Computed values

| Formula | Symmetry | System | Functional | Result | experimental value |
|---|---|---|---|---|---|
| Na5Tb4Si4O16F | No. 82 | - | r2SCAN, at 300 K with vibrations | V(300 K) from r2SCAN with phonon contributions 12.27 Å^3/atom | - |
| TcPdAs6 | Pn-3 | - | r2SCAN, Reuss's bound at 300 K | r2SCAN-calculated K_Reuss at 300 K 111.2 GPa | - |
| Tl2AgAl3Si3O12 | No. 9 | - | r²SCAN | lattice thermal conductivity along the a axis at 300 K from the Boltzmann transport equation with r2SCAN 1.30 W/m-K; lattice contribution to the thermal conductivity along b at 300 K (Boltzmann transport, r2SCAN meta-GGA) 1.17 W/m-K; lattice thermal conductivity along the c axis at 300 K (BTE, r2SCAN) 1.17 W/m-K; Λ_50 at 300 K (phonon BTE, r2SCAN) 2.8 nm; directionally averaged lattice thermal conductivity κ_l at 300 K for a monoisotopic composition (Peierls–Boltzmann equation, r2SCAN) 1.21 W/m-K; relative weight of four-phonon processes in the scattering of heat-conducting phonons at 300 K (r2SCAN Boltzmann transport) 21.6 % | - |
| MoO2Cl2 | R32 | - | HSE06 | calculated energy band gap 3.4 eV | - |
| CrAs | No. 194 | - | r²SCAN | calculated density 6.31 g/cc; E_coh per atom 3.58 eV/atom; density of states at the Fermi level 0.325 per eV per atom | CrAs (B31 (MnP type), Pnma): density = 6.81 g/cm³ |
| TlPbMn2SeBr5 | Amm2 | - | HSEsol | E_form -1.1 eV/atom | - |
| Cd3Sb2O8 | I41/a | temperature: 300 | r²SCAN | largest principal value of the r2SCAN BTE lattice thermal conductivity tensor at 300 K 1.94 W/m-K; directionally averaged lattice thermal conductivity κ_l at 300 K for a monoisotopic composition (Peierls–Boltzmann equation, r2SCAN) 1.76 W/m-K; relative weight of four-phonon processes in the scattering of heat-conducting phonons at 300 K (r2SCAN Boltzmann transport) 11.7 %; Λ_50 at 300 K (phonon BTE, r2SCAN) 32.4 nm; lattice thermal conductivity along the a axis at 300 K from the Boltzmann transport equation with r2SCAN 1.67 W/m-K; lattice contribution to the thermal conductivity along b at 300 K (Boltzmann transport, r2SCAN meta-GGA) 1.67 W/m-K | - |
| Tl3ScSi2Te6 | No. 163 | temperature: 600, bands: hse06, carriers: electrons, doping: 19 | strained cells' levels (r2SCAN, without spin-orbit coupling) | electron deformation potential 0.7 eV | - |
| KBa2V4Si2N11 | No. 100 | (110) surface | r²SCAN | surface formation energy 1.4 J/m² | - |
| CaMgPtO4 | No. 62 | - | r²SCAN | calculated density 6.85 g/cc; E_coh per atom 5.03 eV/atom | - |
| AgCuIn2S4 | No. 4 | - | ensemble Monte Carlo (on r2SCAN's valleys corrected by HSE06) | electron ⟨v⟩ over the first 50 nm travelled at F = 100 kV/cm 3.24 10⁷ cm/s; electron drift velocity under an applied field of 100 kV/cm 0.95 10⁷ cm/s | - |
| Cu2SiTe3 | No. 9 | - | Boltzmann equation in r2SCAN+rVV10 | κ_L anisotropy (max/min) at 300 K from the r²SCAN phonon BTE 1.07; κ_lat along the lowest-conductivity axis (T = 300 K, BTE, r²SCAN) 6.78 W/m-K; mean relative phonon linewidth at 300 K (BTE, r2SCAN) 1.20 %; Tr(κ_L)/3 at 300 K from DFT (r2SCAN) and the Boltzmann transport equation 6.99 W/m-K | - |
| BeZn8As6 | No. 35 | - | HSE06 | BTE-calculated κ_latt in the direction of easiest heat flow at 300 K (DFT-HSE06) 1.97 W/m-K | - |
| ScNiP | No. 62 | - | r²SCAN | cell volume per atom 14 Å^3/atom | - |
| Cr2Rh4Ga7 | R-3m | - | r²SCAN | shear modulus G 63 GPa; E 166 GPa | - |
| SmCuO2 | R-3m | - | r2SCAN+U | highest zone-centre vibrational wavenumber excluding the longitudinal-optical (LO) shift 660 1/cm; IR intensity ratio I_max/ΣI 61 %; integrated intensity of the strongest infrared band 1341 km/mol per formula unit; volume-normalized sum of all IR mode intensities 33.03 km/mol per Å³; wavenumber of the most intense infrared absorption band 301 1/cm | - |
| Cs5ScWO4(BO3)2 | P21 | - | r²SCAN | E_form -2.5 eV/atom | - |
| Cr2C | No. 60 | (102) surface | r²SCAN | surface formation energy 2.5 J/m² | - |
| Pb4Bi2Te | No. 166 | compare: mixture | RPBE | V_0 (RPBE) 37.56 Å^3/atom; ΔE_f (RPBE) -0.066 eV/atom | - |
| La3InSiTe7 | No. 173 | - | r²SCAN | magnetic moment 0.0 μB per atom | - |
| Tb2MnVO8 | I-4m2 | - | r2SCAN+rVV10 | calculated density 5.79 g/cc; E_hull (compound itself excluded from the hull) 38 meV atom⁻¹ | - |
| HfNbN3 | No. 148 | - | HSE06+D3 | E_form -1.3 eV/atom | - |
| Mg2InSbTe2 | No. 160 | - | G0W0@r2SCAN | hole Fermi-surface complexity factor from one-shot GW 4.1; hole mass m_h at the G_0W_0 level (min. over directions) 0.16 m_0; assured Fermi surface complexity factor for holes from G0W0 4.1; assured G0W0 hole DOS effective mass 0.59 m_0 | - |
| HgS | Pnma | - | r²SCAN | shear modulus G 10 GPa; E 25 GPa | - |